DFT results

[GGA-PBEsol] ordered W0.5Mo0.5 (space group No. 65), (100) biaxial strain, ε = +0.8%: lowest zone-center optical phonon frequency (negative if imaginary) = 143.4 1/cm
[PET-MAD-S 1.6 (machine-learned potential)] 9R Li (space group No. 166): lowest zone-center optical phonon frequency (negative if imaginary) = 111.8 1/cm
[PET-MAD-S 1.6 (machine-learned potential)] Hf2NbCN2 (space group No. 44): lowest zone-center optical phonon frequency (negative if imaginary) = 118.0 1/cm
[GGA-PBE] Na4AuCuP2 (space group C2/m): lowest zone-center optical phonon frequency (negative if imaginary) = 72.38 1/cm
[SevenNet-0 (machine-learned potential)] TiTaNb2Co8 (space group No. 156): lowest zone-center optical phonon frequency (negative if imaginary) = 55.96 1/cm
[PET-MAD-S 1.6 (machine-learned potential)] CdB4Si (space group No. 47): lowest zone-center optical phonon frequency (negative if imaginary) = -193.1 1/cm
[PET-OMat-S (machine-learned potential)] Ta2W3CN4 (space group No. 187): lowest zone-center optical phonon frequency (negative if imaginary) = 51.17 1/cm
[SevenNet-0 (machine-learned potential)] GeCoSi (space group No. 216): lowest zone-center optical phonon frequency (negative if imaginary) = 193.4 1/cm
[Stillinger-Weber (force field)] Cd3ZnSe3Te (space group No. 156): lowest zone-center optical phonon frequency (negative if imaginary) = 46.45 1/cm
[revPBE+D3(BJ)] LiBSe2 (space group No. 156), (0001) biaxial strain, ε = +1.5%: lowest zone-center optical phonon frequency (negative if imaginary) = 44.80 1/cm
[MACE-MPA-0 (machine-learned potential)] Fe3RhCo2 (space group No. 51): lowest zone-center optical phonon frequency (negative if imaginary) = 123.5 1/cm
[PET-OMat-S (machine-learned potential)] Nb3Au (space group Pm-3n): lowest zone-center optical phonon frequency (negative if imaginary) = 65.62 1/cm
[PET-OMat-S (machine-learned potential)] Mn5FeGe2 (space group Amm2): lowest zone-center optical phonon frequency (negative if imaginary) = 71.57 1/cm
[GGA-PBEsol] cinnabar HgTe: lowest zone-center optical phonon frequency (negative if imaginary) = 20.60 1/cm
[r²SCAN+rVV10] PdTe2 (space group No. 205): lowest zone-center optical phonon frequency (negative if imaginary) = 62.04 1/cm
[PET-OMat-S (machine-learned potential)] WGeSi2O8 (space group Pmmm): lowest zone-center optical phonon frequency (negative if imaginary) = -202.8 1/cm
[PET-MAD-S 1.6+D3(BJ) (machine-learned potential)] BiSbSe3 (space group R3m): lowest zone-center optical phonon frequency (negative if imaginary) = 45.61 1/cm
[PET-OMat-S (machine-learned potential)] LiLa2ZnIn2 (space group P-6m2): lowest zone-center optical phonon frequency (negative if imaginary) = -59.83 1/cm
[PET-OMat-S (machine-learned potential)] Sb2TiAlO6 (space group Pmm2): lowest zone-center optical phonon frequency (negative if imaginary) = -103.8 1/cm
[GGA-PBE] TiWRuPt (space group No. 99): lowest zone-center optical phonon frequency (negative if imaginary) = 97.16 1/cm
[PET-OMat-S (machine-learned potential)] TaNiAl2 (space group I4/mmm): lowest zone-center optical phonon frequency (negative if imaginary) = 40.56 1/cm
[PET-OMat-S (machine-learned potential)] FeNi5 (space group No. 164): lowest zone-center optical phonon frequency (negative if imaginary) = 74.89 1/cm
[GGA-PBEsol] GaAl3Sb2As2 (space group Pm), +1% uniaxial strain along [010]: lowest zone-center optical phonon frequency (negative if imaginary) = 48.15 1/cm
[PET-OMat-S (machine-learned potential)] Al3NPAs (space group No. 156): lowest zone-center optical phonon frequency (negative if imaginary) = 76.83 1/cm